Computed values

Formula & Symmetry & System & Theory & Result \\
\hline
ordered InP$_{0.6}$As$_{0.4}$ & No. 160 & +2.4% biaxial strain in the (0001) plane, other dimensions held & PBEsol & elastic strain energy 13.28 meV atom⁻¹; avg. in-plane stress (+ = tension) 3.184 GPa \\
ordered Ge$_{0.625}$Si$_{0.375}$ & No. 8 & +3% biaxial strain in the (001) plane & GFN1-xTB (tight binding) & elastic strain energy 15.63 meV atom⁻¹; avg. in-plane stress (+ = tension) 3.404 GPa \\
GeO$_6$SiTi & No. 3 & -3% uniaxial strain along [010] & rigid-ion Morse (force field) & elastic strain energy 3.045 meV atom⁻¹; longitudinal stress in uniaxial tension (+) or compression (−) -1.853 GPa \\
Cs3Cl2Br & Immm & -2.4% uniaxial strain along [100] & PET-MAD-S 1.6 (machine-learned potential) & elastic strain energy 0.891 meV atom⁻¹; longitudinal stress in uniaxial tension (+) or compression (−) -0.262 GPa \\